Formula; Symmetry; System; Method; Remark; Result
bismuth orthoniobate; Cmmm, No. 65; -; PBEsol; -; longest O bond length in the first coordination shell 2.045 Å
GeO8Si2Sn; C2, No. 5; biaxially strained by -1.5% in the (001) plane; PBE; -; "longest O bond length in the first coordination shell 1.757 Å; ε⊥ (normal to the (001) plane) 0.465 %"
zinc metasilicate; Imm2, No. 44; biaxially strained by -1.2% in the (100) plane; PBEsol; -; "longest O bond length in the first coordination shell 2.021 Å; ε⊥ (normal to the (100) plane) 0.636 %"
Sc2PbZrO6; Pmn21; -; PBE; -; longest O bond length in the first coordination shell 2.361 Å
dilithium manganese silicate; Fmm2, No. 42; biaxially strained by +1% in the (100) plane; PBEsol; -; "longest O bond length in the first coordination shell 1.654 Å; ε⊥ (normal to the (100) plane) -0.705 %"
aluminum orthotantalate; Cmmm, No. 65; at a pressure of 6 GPa; PBEsol; -; "longest O bond length in the first coordination shell 1.977 Å; volumetric change -2.494 %"
barium dioxide; Pnma, No. 62; at a pressure of 4.5 GPa; r2SCAN; -; "longest O bond length in the first coordination shell 1.461 Å; volumetric change -5.580 %"
Ba2O9SrTi3; Cmmm, No. 65; biaxially strained by +1.5% in the (001) plane; PBEsol; -; "longest O bond length in the first coordination shell 2.029 Å; ε⊥ (normal to the (001) plane) -0.964 %"
HfO6Sr2Ti; Pmm2, No. 25; uniaxial [010] strain of -1%; PBEsol; -; "longest O bond length in the first coordination shell 2.075 Å; mean transverse normal strain 0.281 %"
Ba3HfO9Ti2; Pmm2, No. 25; uniaxial [010] strain of -1.6%; r2SCAN; -; "longest O bond length in the first coordination shell 2.092 Å; mean transverse normal strain 0.499 %"
double perovskite Ca2FeMoO6; -; biaxially strained by -3% in the (010) plane; PBEsol; doubtful; "longest O bond length in the first coordination shell 1.943 Å; ε⊥ (normal to the (010) plane) 2.958 %"
O5SnW; Pmm2, No. 25; at a pressure of 12 GPa; r2SCAN; -; "longest O bond length in the first coordination shell 2.079 Å; volumetric change -5.837 %"
σ-Ni2P2O7; P21/c; -1% biaxial strain in the (001) plane; PBEsol; not the ground state; "longest O bond length in the first coordination shell 1.560 Å; ε⊥ (normal to the (001) plane) 1.063 %"
ZrO2; Pca21; +1% biaxial strain in the (001) plane; r2SCAN; -; "longest O bond length in the first coordination shell 2.302 Å; ε⊥ (normal to the (001) plane) -0.560 %"
tin(II) oxide; Cmc2_1, No. 36; -; PBE+D3(BJ); -; longest O bond length in the first coordination shell 2.423 Å
TaSbO5; Amm2; -0.8% uniaxial strain along [010]; PBEsol; -; "longest O bond length in the first coordination shell 2.209 Å; mean transverse normal strain 0.201 %"
HfO8Ti2Zr; Pmmm, No. 47; biaxially strained by +2% in the (001) plane; PBE; -; "longest O bond length in the first coordination shell 2.173 Å; ε⊥ (normal to the (001) plane) -0.750 %"
alpha-CdSO4; Pmn21; +3% biaxial strain in the (001) plane; PBE; -; "longest O bond length in the first coordination shell 1.514 Å; ε⊥ (normal to the (001) plane) -2.504 %"
BrClH4MnO2; Cm, No. 8; uniaxial [010] strain of +1.5%; PBE; -; longest O bond length in the first coordination shell 0.996 Å
ordered Ge0.5Si0.5O2; P2_1, No. 4; uniaxial [100] strain of +3%; PBE; -; "longest O bond length in the first coordination shell 1.768 Å; mean transverse normal strain -0.123 %"
GeHf2O6; C222, No. 21; at a pressure of 2 GPa; PBEsol; -; "longest O bond length in the first coordination shell 1.922 Å; volumetric change -2.431 %"
NbVO4; Cmmm; +1.5% biaxial strain in the (001) plane; PBEsol; not the ground state; "longest O bond length in the first coordination shell 2.018 Å; ε⊥ (normal to the (001) plane) -1.602 %"
orthorhombic barium metatitanate; -; biaxially strained by -1% in the (001) plane; PBE; -; "longest O bond length in the first coordination shell 1.986 Å; ε⊥ (normal to the (001) plane) 0.532 %"
orthorhombic-I hafnium(IV) oxide; -; biaxially strained by +0.8% in the (001) plane; PBEsol; -; "longest O bond length in the first coordination shell 2.213 Å; ε⊥ (normal to the (001) plane) -0.585 %"